| compound | symmetry | functional | enthalpy of formation [eV/atom] |
|---|---|---|---|
| YZr2N3 | P-3m1, #164 | DFT (r2SCAN) | -1.96 |
| CoMoTeO6 | P2_12_12, #18 | r2SCAN+U+rVV10 | -1.55 |
| Cs2MnF4 | I4/mmm, #139 | r2SCAN+U | -3.00 |
| Gd3MgRu2 | P4/mmm | DFT (r2SCAN) | -0.24 |
| Y16Hf15SbO56 | R-3m, #166 | DFT (r2SCAN) | -3.75 |
| Ti2V2C3 | R-3m, #166 | DFT (r2SCAN) | -0.80 |
| AgZn2AlS4 | I-42m, #121 | DFT (r2SCAN) | -0.94 |
| GdZn3 | Pnma, #62 | DFT (r2SCAN) | -0.37 |
| HgTi8Sn7F48 | Fm-3m, #225 | PBE0 | -3.08 |
| Nb5Se2 | I4/mmm, #139 | r2SCAN+D4 | -0.53 |
| Ba2YInSe5 | Cmc2_1, #36 | r2SCAN+rVV10 | -1.94 |
| MgBeSn2P4 | I-4 | hybrid DFT (HSE06) | -0.31 |
| CdZn7P8Se8S16 | C2, #5 | r2SCAN+D4 | -0.48 |
| SrMg7Al16Ge8N32 | I-42m, #121 | r2SCANh | -1.12 |
| AgPt5S8 | F-43m, #216 | DFT (r2SCAN) | -0.35 |
| WGa31Sb8As24 | R3m, #160 | r2SCAN+rVV10 | -0.30 |
| BiSc15Mo8O48 | Fmm2, #42 | r2SCANh | -2.96 |
| triclinic BiNbO4 | - | DFT (r2SCAN) | -2.30 |
| Fe2Co3Al | P-3m1, #164 | DFT (r2SCAN) | -0.34 |
| Hg2GeSiP4 | I-4, #82 | r2SCAN+rVV10 | -0.06 |
| K4BaNb5O15 | C2/m, #12 | DFT (r2SCAN) | -2.86 |
| Co21Ga2B6 | Fm-3m, #225 | DFT (r2SCAN) | -0.11 |
| Ag8Ga7TiO16 | R-3m, #166 | hybrid DFT (HSE06) | -1.36 |
| Sb4SiTe7 | P-3m1, #164 | optB86b-vdW | -0.07 |
| In2TeS2 | I41md | DFT (r2SCAN) | -0.65 |
| Pt2B | Pnnm, #58 | DFT (r2SCAN) | -0.28 |
| ScZrN2 | P6_3/mmc, #194 | DFT (r2SCAN) | -2.04 |
| wurtz-stannite Cu2CdSiS4 | - | HSE06+D3 | -0.65 |
| perovskite CaZrS3 | - | r2SCANh | -2.07 |
| Ag2ZnGeTe2Se2 | P1, #1 | r2SCAN+rVV10 | -0.27 |
| Mn5Al | P2/m, #10 | DFT (r2SCAN) | -0.10 |
| LaW4O12 | Im-3m, #229 | DFT-PBEsol | -2.45 |